{"formula": "tetragonal PdAu₂Zn", "sg": "P4mm, No. 99", "xc": "PET-OMat-S (machine-learned potential)", "lowest Γ-point phonon frequency excluding acoustic modes (imaginary reported as negative) [cm^-1]": 62.87}
{"formula": "LiRbHgTe", "sg": "F-43m", "xc": "DFT (PBEsol)", "lowest Γ-point phonon frequency excluding acoustic modes (imaginary reported as negative) [cm^-1]": 45.61, "⟨ε_∞⟩": 8.695, "absorption edge at α = 10 μm⁻¹ [eV]": 1.909, "power reflection coefficient at 589 nm [%]": 42.93, "RI at 589 nm": 4.576, "extinction coefficient at 589 nm": 0.990}